r2SCAN predicts that N on O's site next to Sn on Hf's site in monoclinic HfO2 [P21/c] has a lowest energy found relative to the nearest pair (charge -1, 4.6 Å apart) of 0.26 eV and a lowest energy found relative to the nearest pair (charge -1, 4.92 Å apart) of 0.29 eV. r2SCAN gives the complex formed by sulfur at the nitrogen position and indium at the gallium position in wurtzite GaN a lowest energy found relative to the nearest pair (charge +1, 3.23 Å apart) of -0.40 eV, a lowest energy found relative to the nearest pair (charge +1, 3.73 Å apart) of -0.28 eV, a lowest energy found relative to the nearest pair (charge +1, 3.74 Å apart) of -0.24 eV and a lowest energy found relative to the nearest pair (charge +1, 4.54 Å apart) of -0.17 eV.